Relaxed structures from a DFT study of the aqueous cleavage of the Si-N bond of Si(OH)3-NH2 (a cluster model of silicon nitride) by F⁻; 6 further explicit waters

They can include metastable forms and fragments. Learned potentials proposed many of the starting structures.

The reactants' complex (1 F, 17 H, 1 N, 9 O and 1 Si atoms, charge -1, singlet), relaxed in B3LYP-D4 in a continuum of water:
29
pbc="F F F"
O -2.013 -0.584 0.762
Si -1.072 0.677 0.358
O -1.706 1.969 1.125
O 0.496 0.503 0.407
N -1.494 0.953 -1.43
F -1.605 -2.795 -0.39
O 0.818 -3.384 0.267
O -0.047 4.065 1.49
O 1.369 -1.382 2.19
O 1.72 -1.205 -1.308
O 2.098 2.552 0.796
O -0.769 -1.552 -2.568
H -1.85 -1.483 0.325
H -1.121 2.759 1.282
H -1.144 -2.089 -1.822
H -0.958 1.722 -1.849
H -2.487 1.167 -1.578
H -0.143 -3.239 0.025
H 0.963 -4.341 0.25
H 0.81 3.616 1.263
H 0.034 4.31 2.425
H 1.064 -0.652 1.595
H -1.277 0.087 -1.983
H 1.592 -2.049 -0.826
H 1.309 -0.536 -0.699
H 2.491 2.786 -0.058
H 1.517 1.751 0.612
H 0.174 -1.445 -2.304
H 1.23 -2.181 1.641

The products' complex (1 F, 17 H, 1 N, 9 O and 1 Si atoms, charge -1, singlet), relaxed in B3LYP-D4 in a continuum of water:
29
pbc="F F F"
O -0.501 -1.916 -0.507
Si 0.799 -0.976 -0.825
O 0.554 0.592 -0.751
O 2.042 -1.51 0.104
N -1.299 -2.044 2.018
F 1.163 -1.386 -2.366
O -3.173 0.538 1.297
O 4.03 0.291 0.566
O 2.575 2.266 -0.612
O -1.453 1.623 -2.138
O -2.889 -0.608 -1.279
O -0.564 1.532 1.479
H -0.785 -2 0.482
H -0.122 1.166 0.658
H 2.79 -0.882 0.274
H -2.046 -1.347 2.095
H -0.575 -1.783 2.691
H -3.152 0.118 0.408
H -1.683 -2.94 2.327
H 3.619 1.075 0.116
H 4.828 0.093 0.053
H 2.854 2.485 -1.514
H 1.787 1.648 -0.72
H -0.655 1.255 -1.652
H -1.203 1.623 -3.073
H -2.497 0.199 -1.686
H -2.1 -1.154 -1.066
H -0.079 1.138 2.219
H -2.265 0.904 1.403

An intermediate (1 F, 17 H, 1 N, 9 O and 1 Si atoms, charge -1, singlet), relaxed in B3LYP-D4 in a continuum of water:
29
pbc="F F F"
O -2.208 -1.818 0.105
Si -1.127 -0.587 0.485
O -1.625 0.638 1.547
O 0.289 -0.467 -0.273
N -2.083 0.461 -0.902
F -0.533 -1.516 1.863
O 1.107 -3.691 1.455
O 0.127 2.834 1.268
O 2.158 0.966 0.884
O -0.481 3.142 -1.454
O 1.722 -2.53 -1.004
O 0.813 0.888 -2.44
H -2.104 -2.604 0.66
H -1.445 0.42 2.474
H 0.605 0.345 -1.61
H -3.079 0.571 -0.695
H -2.019 0.004 -1.815
H 1.427 -3.398 0.572
H 0.505 -2.963 1.709
H 0.94 2.28 1.198
H -0.576 2.164 1.415
H 1.46 0.36 0.478
H -1.691 1.404 -1.019
H -0.239 3.11 -0.5
H 0.045 2.414 -1.861
H 1.172 -1.728 -0.725
H 2.631 -2.2 -1.068
H 1.777 0.974 -2.45
H 2.432 0.527 1.703
